BaMgO2 [P4/nmm] by r2SCAN (remark: has imaginary modes) → most imaginary phonon frequency -21 cm-1, highest phonon frequency 600 cm-1, highest longitudinal phonon frequency at gamma 582 cm-1
TlBr2F [C2/m] by r2SCAN+rVV10 (remark: has imaginary modes) → most imaginary phonon frequency -11 cm-1, highest phonon frequency 385 cm-1, highest longitudinal phonon frequency at gamma 385 cm-1
SrCu2SiSe4 [I222] by r2SCAN (remark: has imaginary modes) → most imaginary phonon frequency -46 cm-1, highest phonon frequency 427 cm-1, highest longitudinal phonon frequency at gamma 424 cm-1
SrSnO3 (strontium stannate) [No. 127] by r2SCAN (remark: has imaginary modes) → most imaginary phonon frequency -106 cm-1, highest phonon frequency 776 cm-1